- the aqueous reaction H3PO4 + Sn(OH)3(OSiF3) → SiF3(OP(O)(OH)2) + Sn(OH)4, undissociated molecules at 1 mol/L in pure water, no explicit solvent: PBE0-D3(BJ)/SMD//B3LYP-D4 (remark: checked against only a few measurements) reaction Gibbs energy Δ_rG at 25 °C 24.7 kJ/mol
- solution-phase reaction H2O + Ge(GeH3)2(OGeH3)2 → GeH4 + Ge(OH)(GeH3)(OGeH3)2 (solvent: water), 1 molar in pure water, molecules treated as undissociated, explicit solvent omitted: ωB97M-V/C-PCM//B3LYP-D4 (remark: checked against only a few measurements) reaction Gibbs energy Δ_rG at 25 °C -25.5 kJ/mol
- the aqueous reaction H2O + Al(OH)2(AsH2)(H2O) → AsH3 + Al(OH)3(H2O), undissociated molecules at 1 mol/L in pure water, no explicit solvent: PBE0-D3(BJ)/SMD//B3LYP-D4 (remark: checked against only a few measurements) reaction Gibbs energy Δ_rG at 25 °C -73.0 kJ/mol
- solution-phase reaction H2O + Si(OH)3(SbH2) → Si(OH)4 + SbH3 (solvent: water), 1 molar in pure water, molecules treated as undissociated, explicit solvent omitted: PBE0-D3(BJ)/SMD//B3LYP-D4 (remark: checked against only a few measurements) reaction Gibbs energy Δ_rG at 25 °C -81.3 kJ/mol
- solution-phase reaction SiH(CH3)3 + H2O → Si(OH)(CH3)3 + H2 (solvent: water), 1 molar in pure water, molecules treated as undissociated, explicit solvent omitted: r²SCAN-D4/SMD//B3LYP-D4 (remark: checked against only a few measurements) reaction Gibbs energy Δ_rG at 25 °C -82.6 kJ/mol
- reaction of Si(OH)3(Ge(SiH3)3) with H2O in water to yield Si(OH)4 and GeH(SiH3)3, 1 molar in pure water, molecules treated as undissociated, explicit solvent omitted: LC-ωPBE-D3(BJ)/SMD//B3LYP-D4 (remark: checked against only a few measurements) reaction Gibbs energy Δ_rG at 25 °C -87.8 kJ/mol
- solution-phase reaction H2O + GeH2F(SiH3) → GeH2F(OH) + SiH4 (solvent: water), 1 molar in pure water, molecules treated as undissociated, explicit solvent omitted: DLPNO-CCSD(T)/CBS//B3LYP-D4 plus ωB97M-V/SMD solvation (remark: checked against only a few measurements) reaction Gibbs energy Δ_rG at 25 °C -31.4 kJ/mol
- the aqueous reaction HF + SiF3(CH2NH2) → CH3(NH2) + SiF4, undissociated molecules at 1 mol/L in pure water, no explicit solvent: PBE0-D3(BJ)/SMD//B3LYP-D4 (remark: checked against only a few measurements; the continuum hydrates HF too weakly) reaction Gibbs energy Δ_rG at 25 °C -110.4 kJ/mol
- the aqueous reaction SiF3(CH=CH2) + H2O → CH2(=CH2) + SiF3(OH), undissociated molecules at 1 mol/L in pure water, no explicit solvent: PBE0-D3(BJ)/SMD//B3LYP-D4 (remark: checked against only a few measurements) reaction Gibbs energy Δ_rG at 25 °C -85.8 kJ/mol
- solution-phase reaction NH2OH + Si(OH)3(GeH3) → Si(OH)3(ONH2) + GeH4 (solvent: water), 1 molar in pure water, molecules treated as undissociated, explicit solvent omitted: PBE0-D3(BJ)/SMD//B3LYP-D4 (remark: checked against only a few measurements) reaction Gibbs energy Δ_rG at 25 °C -80.6 kJ/mol
- solution-phase reaction H2O + GeF(OH)(GeH3)2 → GeH4 + GeF(OH)2(GeH3) (solvent: water), 1 molar in pure water, molecules treated as undissociated, explicit solvent omitted: r²SCAN-D4/SMD//B3LYP-D4 (remark: checked against only a few measurements) reaction Gibbs energy Δ_rG at 25 °C -24.4 kJ/mol
- solution-phase reaction S(O)2(OH)(OOH) + SiH(GeH3)3 → H2SO4 + Si(OH)(GeH3)3 (solvent: water), 1 molar in pure water, molecules treated as undissociated, explicit solvent omitted: ωB97M-V/C-PCM//B3LYP-D4 (remark: checked against only a few measurements) reaction Gibbs energy Δ_rG at 25 °C -415.7 kJ/mol
- solution-phase reaction NH2OH + SiH(OH)(SiH3)2 → Si(OH)(ONH2)(SiH3)2 + H2 (solvent: water), 1 molar in pure water, molecules treated as undissociated, explicit solvent omitted: r²SCAN-D4/SMD//B3LYP-D4 (remark: checked against only a few measurements) reaction Gibbs energy Δ_rG at 25 °C -69.4 kJ/mol
- reaction H2O2 + Al(OH)2(NHAlCl2(H2O))(H2O) → AlCl2(OOH)(H2O) + Al(OH)2(NH2)(H2O) in water, 1 molar in pure water, molecules treated as undissociated, explicit solvent omitted: DLPNO-CCSD(T)/CBS//B3LYP-D4 plus ωB97M-V/SMD solvation (remark: checked against only a few measurements) reaction Gibbs energy Δ_rG at 25 °C -13.0 kJ/mol
- solution-phase reaction SiF3(SiH2F) + H2O2 → SiF3(OSiH2F) + H2O (solvent: water), 1 molar in pure water, molecules treated as undissociated, explicit solvent omitted: PBE0-D3(BJ)/SMD//B3LYP-D4 (remark: checked against only a few measurements) reaction Gibbs energy Δ_rG at 25 °C -551.9 kJ/mol
- reaction of SiF3(Ge(GeH3)3) with HF in water to yield SiF4 and GeH(GeH3)3, 1 molar in pure water, molecules treated as undissociated, explicit solvent omitted: r²SCAN-D4/SMD//B3LYP-D4 (remark: checked against only a few measurements; the continuum hydrates HF too weakly) reaction Gibbs energy Δ_rG at 25 °C -105.2 kJ/mol
- reaction H3PO4 + Sn(OH)(CH3)2(OSn(OH)2(CH3)) → Sn(OH)(CH3)2(OP(O)(OH)2) + Sn(OH)3(CH3) in aqueous solution, 1 molar in pure water, molecules treated as undissociated, explicit solvent omitted: LC-ωPBE-D3(BJ)/SMD//B3LYP-D4 (remark: checked against only a few measurements) reaction Gibbs energy Δ_rG at 25 °C -47.0 kJ/mol
- solution-phase reaction H2O2 + AlCl2(AsH2)(H2O) → H2O + AlCl2(OAsH2)(H2O) (solvent: water), 1 molar in pure water, molecules treated as undissociated, explicit solvent omitted: LC-ωPBE-D3(BJ)/SMD//B3LYP-D4 (remark: checked against only a few measurements) reaction Gibbs energy Δ_rG at 25 °C -389.0 kJ/mol
- the aqueous reaction HF + Sc(OH)2(NHScF(OH)(H2O))(H2O) → Sc(OH)2(NH2)(H2O) + ScF2(OH)(H2O), undissociated molecules at 1 mol/L in pure water, no explicit solvent: ωB97M-V/SMD//B3LYP-D4 (remark: checked against only a few measurements; the continuum hydrates HF too weakly) reaction Gibbs energy Δ_rG at 25 °C -117.8 kJ/mol, electronic reaction energy -102.0 kJ/mol
- the aqueous reaction NH2OH + H16Si10 (SMILES [SiH2]1[SiH]2[SiH2][SiH]3[SiH2][SiH]1[SiH2][SiH]([SiH2]2)[SiH2]3) → H19NOSi10 (SMILES NO[SiH2][SiH]1[SiH2][SiH]2[SiH2][SiH2][SiH2][SiH]([SiH2]1)[SiH2]2), undissociated molecules at 1 mol/L in pure water, no explicit solvent: PBE0-D3(BJ)/SMD//B3LYP-D4 (remark: checked against only a few measurements) reaction Gibbs energy Δ_rG at 25 °C -1.3 kJ/mol
- solution-phase reaction SiH2F(SiH3) + S(O)2(OH)(OOH) → SiH2F(OSiH3) + H2SO4 (solvent: water), 1 molar in pure water, molecules treated as undissociated, explicit solvent omitted: r²SCAN-D4/SMD//B3LYP-D4 (remark: checked against only a few measurements) reaction Gibbs energy Δ_rG at 25 °C -538.7 kJ/mol
- the aqueous reaction HF + Si(OH)3(SiF3) → SiHF3 + SiF(OH)3, undissociated molecules at 1 mol/L in pure water, no explicit solvent: DLPNO-CCSD(T)/CBS//B3LYP-D4 plus ωB97M-V/SMD solvation (remark: checked against only a few measurements; the continuum hydrates HF too weakly) reaction Gibbs energy Δ_rG at 25 °C -173.7 kJ/mol
- the aqueous reaction H2O + Si(OH)3(OSi(OSiH3)3) → Si(OH)4 + Si(OH)(OSiH3)3, undissociated molecules at 1 mol/L in pure water, no explicit solvent: r²SCAN-D4/SMD//B3LYP-D4 (remark: checked against only a few measurements) reaction Gibbs energy Δ_rG at 25 °C 3.6 kJ/mol
- solution-phase reaction HF + SiF3(SiH2SiH3) → SiF4 + Si2H6 (solvent: water), 1 molar in pure water, molecules treated as undissociated, explicit solvent omitted: DLPNO-CCSD(T)/CBS//B3LYP-D4 plus ωB97M-V/SMD solvation (remark: checked against only a few measurements; the continuum hydrates HF too weakly) reaction Gibbs energy Δ_rG at 25 °C -131.5 kJ/mol